Calculated properties

compound & space group & system & method & remark & result \\
\hline
the reaction CH3CH2C(C)O* → CH3CHC(C)O* + H* on Mo(321) & - & - & harmonic transition-state theory on RPBE//rev-vdW-DF2 & - & log10 kf(200 °C) in s⁻¹ 6.7; log10 kf(300 °C) in s⁻¹ 7.8; log10 kf(400 °C) in s⁻¹ 8.5; log₁₀(k_−1/s⁻¹), reverse step, per site with θ = 1 for each reacting adsorbate, T = 300 °C 7.5 \\
HfZrO4 & Pc & Ga on Hf's site, net spin 2 μB at charge +1 and 1 μB at charge 0, in a metastable form at charge +1 & DD-r2SCAN & the same atoms are lower as another defect; the host itself traps this carrier about as well & (+/0) donor level above the valence band 0.88 eV; (+/0) donor level below the conduction band 5.46 eV \\
β-Si3N4 & - & Au on the Si site, charge +1, spin 1, about C1 symmetry, nucleus: Si with 4 N at 1.70 to 1.76 Å, 1.76 Å from the atom with the most spin & HSE & the isotropic part lacks core polarization & isotropic hyperfine interaction with the ²⁹Si nucleus 6.56 MHz; anisotropic HF interaction constant b for ²⁹Si (defined by A∥ = a + 2b) -0.29 MHz \\
amorphous InGaZnO4 of low density (4.75 g/cm³) & - & O atom (bonded to 3 In; to 4 In without the defect; 3.60 Å from the defect) at an O vacancy (charge 0; the missing O was bonded to 1 In, 1 Ga and 1 Zn; nearest metals In at 1.5 Å, Zn at 1.7 Å, Ga at 2.7 Å, Zn at 2.9 Å and Zn at 3.5 Å) & HSE06 on r2SCAN geometries & such values missed their lab check; a learned potential made the glass; includes a lasting rearrangement of the glass & C_Q(¹⁷O) 2.25 MHz \\
Ru(0001) with 1.0 Cl per nm² on its terrace & - & etch step *RuCl3 + *Cl → RuCl4(g) (the Ru is an adatom, and takes Cl from the terrace), 1.01 nm² cell & RPBE//r2SCAN+rVV10 & not checked against measurements; a structure isn't fully relaxed; the initial surface has a lower form; the open-shell product is less sure & reaction energy to the separated products 4.00 eV \\
Si on an inner site of N in free-standing monolayer MoSi2N4 & - & - & HSE & the same atoms are lower as another defect; such values missed their lab check & (0/-) acceptor level above the valence band 0.70 eV; (0/-) acceptor level below the conduction band 1.58 eV; vacuum-referenced (0/-1) charge transition level -5.09 eV \\
single gas-phase pair of neutral Cu and Os atoms & - & lowest state found, E(AB) − E(A) − E(B) & scalar-relativistic CCSD(T) & not checked against measurements; lacks spin-orbit coupling, which matters here; less sure, as one determinant describes the pair poorly & pair potential V(r) at r = 1.6 Å 8.527 eV \\
amorphous SiO2 capacitor with Mo(110) electrodes and 1.8 excess O atoms per nm² & - & Si atom (bonded to 2 O at 1.66 to 1.73 Å and 3 Mo at 2.38 to 2.97 Å; 2.0 Å into the amorphous SiO2 from the electrode's outer plane) in a stack & r2SCAN ΔSCF & atoms' shifts narrowly missed their lab check; one small model of the interface; the stack has a lower, rebuilt form; the shift's zero is unsure by a few tenths of an eV; the frozen core made Si's shifts 12% too large in test molecules & EB − ⟨EB⟩ for Si 2p (average taken in amorphous SiO2, 3–5.5 Å from the metal) -2.83 eV \\
Mo/o-Hf0.5Zr0.5O2/Mo stack in short circuit ((001)-oriented Pca2_1 film, (110)-oriented metal) & - & 8 cation monolayers of ordered alloy, misfit taken up by straining the bcc Mo, abrupt interfaces, no domain walls, 1/2 ML of F added at the top interface (ML = one per outermost cation), downward polarization referred to cubic fluorite & RPBE on r2SCAN+rVV10 geometries & the same calculation in HSE06 missed its lab check & Schottky barrier for electrons ΦBn (P away from the contact) 1.23 eV; EC − EF at the interface that the polarisation points towards 1.34 eV; hole Schottky barrier height with polarization pointing away from the interface 2.92 eV; Schottky barrier for holes ΦBp (P toward the contact) 2.80 eV \\
MgO (magnesium oxide) & Fm-3m & As on the Mg site, in the q = +3 charge state & r²SCAN & - & shortest As–O distance around As (×6) 1.86 Å; force constant k of the As–O stretch (6 nearest O atoms) 7.0 eV/Å² \\
diamond (C) & - & B–vacancy pair, charge 0, spin 1/2, about Cs symmetry, nucleus: B with 3 C at 1.55 Å, part of the defect, 2.69 Å from the atom with the most spin & r2SCAN on HSE06 geometries & may be spin-contaminated & ¹¹B quadrupolar coupling constant CQ 5.00 MHz; net unpaired spin inside the atomic Voronoi polyhedron -0.017 electrons \\
bixbyite Y2O3 & - & native O interstitial, most stable configuration of each charge state & HSE & the supercell may bias an open shell's anisotropy; not checked against measurements & (+1/0) charge transition level above the VBM at -1.5% hydrostatic volume change 0.782 eV; (+1/0) charge transition level above the VBM at +1.5% hydrostatic volume change 0.819 eV; charge transition level ε(+1/0) relative to the VBM at -2% biaxial strain in the (001) plane, most favorable defect orientation 0.773 eV; charge transition level ε(+1/0) relative to the VBM at +2% biaxial strain in the (001) plane, most favorable defect orientation 0.756 eV; Fermi level above EV at which the stable charge state changes between +1 and 0, for the lowest-energy defect orientation at -1% strain under uniaxial stress along [110] 0.781 eV; Fermi level above EV at which the stable charge state changes between +1 and 0, for the lowest-energy defect orientation at +1% strain under uniaxial stress along [110] 0.793 eV \\
intermetallic MgCu4In & F-43m & - & HSE & not checked against measurements & AFS (sum of spin-up and spin-down) 38.5 Å⁻²; vF (Fermi-surface average) 10.3 ×10⁵ m/s; N(EF) 0.381 states/(eV atom) \\
one Mg atom filling a monovacancy 2.4 Å beneath the Al(111) surface & - & - & BEEF-vdW on rescaled rev-vdW-DF2 geometries & the same calculation in rev-vdW-DF2 missed its lab check on pure metals & ΔE_sub (Mg from Mg(s), Al to Al(s)) 0.17 eV; segregation energy relative to the equivalent site 4.7 Å below the surface (negative if this site is favored) 0.02 eV \\
near-interface V_O, SiO2 on Si-strained Si0.5Ge0.5(001) & - & distance to interface 2 = 2.1 Å, in a-SiO2, Si coordination number 2 & r²SCAN & one site in one model; the defect moves or rebonds away from this site; the same calculation in HSE06 missed its lab check & U_eff (q = +1) -0.75 eV \\
3C-SiC (F-43m) with As on 3.12% of the C sites (1.5×10²¹ cm⁻³) & - & periodic array of neutral dopants, at the undoped r2SCAN lattice, no spin-orbit coupling & LAK on r2SCAN geometries & not checked against measurements & n/ND 1 \\